Simulation summary

orthorhombic Ca3Au4Zn4 (space group Immm, #71) by r2SCAN => ΔH_f -0.62 eV per atom
triclinic Hf7S12 (space group P-1, #2) by r2SCAN => ΔH_f -1.78 eV per atom
tetragonal Hf3Co5B2 (space group P4/mbm, #127) by r2SCAN => ΔH_f -0.48 eV per atom
orthorhombic V6WMo5 (space group Immm, #71) by r2SCAN => ΔH_f -0.12 eV per atom
hexagonal Hf5In3P (space group P63/mcm, #193) by r2SCAN => ΔH_f -0.55 eV per atom
orthorhombic Mo2FePt (space group Pmmm, #47) by r2SCAN => ΔH_f -0.05 eV per atom
tetragonal AgPbFeF6 (space group P42nm, #102) by r²SCAN+U => ΔH_f -2.27 eV per atom
tetragonal TiNi2Pt9 (space group P4/mmm, #123) by r2SCAN => ΔH_f -0.37 eV per atom
orthorhombic LiCrAsO (space group Pmma, #51) by r2SCAN => ΔH_f -1.24 eV per atom
orthorhombic Na2LiGaP2 (space group Cmce, #64) by r2SCAN => ΔH_f -0.68 eV per atom
monoclinic Ca2HfNbAs4 (space group P2/m, #10) by r2SCAN => ΔH_f -1.14 eV per atom
monoclinic RbInSe2 (space group C2/c, #15) by r²SCAN+rVV10 => ΔH_f -1.12 eV per atom
tetragonal LaRuAl4Si2 (space group P4/mmm, #123) by r2SCAN => ΔH_f -0.58 eV per atom
orthorhombic HgVS2 (space group Pmc21, #26) by r2SCAN => ΔH_f -0.80 eV per atom
ZrCoRhZn (space group F-43m) by r2SCAN => ΔH_f -0.49 eV per atom
rhombohedral CeCoH6 (space group R-3m, #166) by r2SCAN => ΔH_f -0.44 eV per atom